DFT results

HSE06 gives B_Si-C_Si in β-carborundum (3C polytype, charge 0, spin 1/2, about Cs symmetry, nucleus: C with 1 B at 1.64 Å and 3 Si at 1.90 to 1.91 Å, 3.18 Å from the atom with the most spin, mean of 2 alike) a ¹³C isotropic hyperfine parameter a_iso of 8.83 MHz, a ¹³C anisotropic hyperfine parameter b (A∥ = a + 2b) of 2.92 MHz, a Voronoi spin population of the atom of 0.025 electrons, a spin-up minus spin-down s occupation in the atom's PAW sphere of 0.002 electrons and an atomic p spin population ρ_p (PAW sphere) of 0.014 electrons.

HSE06 predicts that Pd_C in diamond (carbon) (charge -2, spin 1, about C3v symmetry, nucleus: C with 4 C at 1.54 to 1.56 Å, 2.97 Å from the atom with the most spin, mean of 3 alike) has a ¹³C isotropic hyperfine parameter a_iso of 5.57 MHz, a ¹³C anisotropic hyperfine parameter b (A∥ = a + 2b) of -0.49 MHz, a Voronoi spin population of the atom of 0.015 electrons, a spin-up minus spin-down s occupation in the atom's PAW sphere of 0.002 electrons and an atomic p spin population ρ_p (PAW sphere) of 0.009 electrons.